aminated m-HfO₂(001) with 3.8 bridging NH₂/nm² and 3.8 bridging OH/nm², surface O atom (bonded to 2 Hf; accepting an H bond from N; 0.9 Å below the adsorbate-free surface's top heavy atom) beside reacted Hf(NMe2)4 (turned into C8H25HfN4 (with H from the slab, on N and O)), coverage 0.95 per nm² / r²SCAN on r²SCAN+rVV10 geometries (remark: the surface is metastable, as it has a lower form; other products may be lower) / Bader charge of O (ground state) -1.29 e / Bader charge of O (with the core hole, counting its charge) -0.78 e
clean rutile-TiO₂(110) slab, surface O atom (bonded to H and 2 Ti; donating an H bond to N; level with the adsorbate-free surface's top heavy atom) beside the adsorbed product of the step N2H4 → NHNH2* + H* (N2H4 dissociates at a bond to H), coverage 0.87 per nm² / r²SCAN on r²SCAN+rVV10 geometries (remark: the product may have lower forms) / Bader charge of O (ground state) -1.27 e / Bader charge of O (with the core hole, counting its charge) -0.81 e
bare Ge(100), with buckled dimers (p(2×2)), O atom (in MoO2; bonded to Mo) of the adsorbed product of the step MoO2Cl* → MoO2* + Cl* (earlier: MoO2Cl2 dissociates at its bond to Cl), coverage 0.78 per nm² / r²SCAN on r²SCAN+rVV10 geometries (remark: the product may have lower forms; less sure, as electrons probably drifted into a level that the hole pulls down) / Bader charge of O (with the core hole, counting its charge) -0.60 e / adsorbate's gain of Bader electrons with the core hole (which overstates the charge transfer) 0.63
HfZrO₄ [#7], substitutional lanthanum impurity at the zirconium site paired with the hydrogen interstitial (La_Zr–Hᵢ), polar orthorhombic phase, Hf and Zr in alternate (001) planes, charge 0, atom: O with 1 Hf at 2.02 Å, 1 Zr at 2.07 Å and 1 La at 2.21 Å, 2.2 Å from the defect / r²SCAN / Bader charge of O (ground state) -1.31 e / change in the Bader charge of O (from the perfect crystal) 0.01 e